Q: What does DFT-r2SCAN give for orthorhombic ScCoGe (space group Pnma)?
A: The density ρ is 6.34 g/cm^3, the energy above the convex hull of competing phases is -42 meV atom⁻¹ and the electronic density of states at the Fermi level N(EF) is 0.29 per eV per atom.

Q: What does DFT-r2SCAN give for marcasite-type NiSe2?
A: The density ρ is 6.42 g/cm^3, the energy above the convex hull of competing phases is -32 meV atom⁻¹ and the cohesive energy (E_coh) is 3.56 eV per atom.
As measured, it has a density of 6.72 g/cm³ (kullerudite, calculated from cell, X-ray).

Task: estimate the r2SCAN+rVV10 result for Ag16Hg8Sn7MoSe32 (space group Cm).
Answer: density ρ 6.41 g/cm^3, energy above the convex hull of competing phases 43 meV atom⁻¹ and cohesive energy (E_coh) 2.96 eV per atom

Task: estimate the DFT-r2SCAN result for Li4Ge5O12 (space group P-1).
Answer: density ρ 4.66 g/cm^3, energy above the convex hull of competing phases 1 meV atom⁻¹ and cohesive energy (E_coh) 4.84 eV per atom